Calculated properties

At the r²SCAN+D3(BJ) level, a two-dimensional structure of W2SeTe3 [No. 6] (4L) shows a cleavage energy E_cl of 0.42 J m⁻². At the DFT-r2SCAN level, HfBe2 (11-20) [No. 191] (film 5.7 angstroms in thickness) shows a work function of 4.38 eV. At the DFT-HSE06 level, a (110) surface slab of AlCo2Ir (thickness ≈ 7 Å, Ag substituted for the outermost Al) (remark: doubtful) shows a work function of 4.61 eV. According to PET-MAD-S 1.6 (machine-learned potential), TlLi2AsI6 [No. 148] has an isotropic shear modulus μ (Hill approximation) of 10.10 GPa, a modulus of elasticity (Hill average) of 24.14 GPa, an elastic modulus C11 of 28.98 GPa, an elastic modulus C12 of 7.68 GPa, an elastic modulus C13 of 4.36 GPa and an elastic modulus C33 of 28.12 GPa.